| formula | system | method | remark | result |
|---|---|---|---|---|
| slab model of the orthorhombic Pca21 HfO2 (010) surface (free-standing, 6 cation layers) | polar axis along c, under -3% biaxial strain, clean surfaces | r2SCAN on r2SCAN+rVV10 geometries | not checked against measurements | surface energy (mean of both faces, relative to the equally strained crystal) 2.06 J/m2; energy relative to the bulk monoclinic (P21/c) phase without strain 691.7 meV per cation; energy of the equally strained crystal that it was cut from relative to the bulk monoclinic (P21/c) phase without strain 160.5 meV per cation; magnitude of the difference between its faces' vacuum levels 0.00 eV |
| unsupported 5-cation-layer Hf0.5Zr0.5O2 (111) slab cleaved from the monoclinic P21/c phase | cations ordered in alternating Hf and Zr planes, 6 H2O per surface, in-plane cell area 49 Å² | r2SCAN on r2SCAN+rVV10 geometries | the same calculation in r2SCAN+rVV10 missed its lab check | surface energy (mean of both faces, relative to the crystal and free H2O at 0 K) -0.63 J/m2; energy change from the bare film (per H2O taken up, negative if favorable) -1.041 eV |
| a free-standing (010) film of 6 cation layers cut from monoclinic (P21/c) ZrO2 | with 1 × (O replaced by 2 Cl) on each face per 27 Å² cell | r2SCAN+rVV10 | not checked against measurements | surface energy (mean of both faces, relative to the crystal and free HCl and H2O at 0 K) 1.14 J/m2; energy relative to the bulk monoclinic (P21/c) phase and free HCl and H2O at 0 K 318.2 meV per cation; energy change from the bare film (per O replaced by 2 Cl, taking up HCl and giving off H2O, negative if favorable) -0.770 eV; magnitude of the difference between its faces' vacuum levels 0.00 eV; change in ionisation energy from the bare film (from the bulk band edge, mean of both faces) 0.50 eV |